Simulation summary

Compound & Space group & Functional & Remark & Formation energy [eV/atom] & observed \\
\hline
AuSnSb & R3 & GGA-PBEsol & - & -0.1 & - \\
Sr2AlTe4 & P21/m & HSE & doubtful: it includes the strain energy of another functional's geometry & -1.3 & - \\
Bi2YInO6 & Pc & GGA-PBEsol & - & -2.0 & - \\
barium metavanadate & C2/m & MS0 & doubtful: it includes the strain energy of another functional's geometry & -2.7 & BaV2O6 (C222): formation enthalpy = -2282 kJ/mol (298 K) \\
RhPt2Al4 & R-3m & r2SCAN+SOC & doubtful: it includes the strain energy of another functional's geometry & -1.1 & - \\
silver metagermanate & Cmc21 & r²SCAN & - & -1.0 & - \\
Hf4FeGa & P4/mcc & r²SCAN & - & -0.2 & - \\
Y3LuS3O4 & Amm2 & r²SCAN & - & -3.2 & - \\
RbGeVCl6 & P312 & r²SCAN & - & -1.5 & - \\
ordered Ag2Si0.75Ge0.25S3 & P1 & SevenNet-l3i5 (machine-learned potential) & - & -0.3 & - \\
CaY2O4 & Fd-3m & GGA-PBEsol & - & -3.4 & - \\
ordered Hg0.25Zn0.75Se0.25Te0.75 & R3m & HSE & - & -0.6 & - \\
PbMnBr4 & P2/m & rVV10 & - & -1.1 & - \\
In3P2As & Pm & r2SCAN+D3(BJ)-ATM+SOC & doubtful: it includes the strain energy of another functional's geometry & -0.4 & - \\
Pb4CdS5 & Immm & GGA-PBEsol & - & -0.5 & - \\
ZrMn6AlIn3Sn2 & P-6m2 & PET-OMat-S (machine-learned potential) & - & 0.0 & - \\